PBEsol gives cadmium silver aluminum telluride (Cd$_2$AgAlTe$_4$) in No. 121 (remark: doubtful) a static dielectric constant κ of 11.5.